Simulation summary

Crystal; Symmetry; System; Functional; Remark; Surface energy [J m⁻²]
hexagonal iron telluride(11-20); P63/mmc; d_slab = 6.0 Å; PET-OMat-S (machine-learned potential); -; 0.58
vacancy-ordered double perovskite cesium hexachloroplumbate(IV); Fm-3m; (110) slab, d_slab = 3.8 Å; GGA-PBE; -; 0.09
LaSi2TaO8; I-4m2; (100) surface, 3.4 Å film; SevenNet-0+D3(BJ) (machine-learned potential); -; 0.93
AlIn2Sb3(11-20); P3m1; d_slab = 6.8 Å; LDA; doubtful: it includes the strain energy of another functional's geometry; 0.61
cubic zirconium nitride(001); -; d_slab = 20.5 Å; PET-MAD-S 1.6 (machine-learned potential); -; 1.41
SrCuSb; P63/mmc; (11-20) surface, 4.5 Å film; PET-OMAD-S (machine-learned potential); -; 0.80
AgAl5(100); C2/m; d_slab = 21.2 Å; GGA-PBE; -; 0.83
VW3(010); Cmmm; d_slab = 11.1 Å; LDA; doubtful: it includes the strain energy of another functional's geometry; 3.58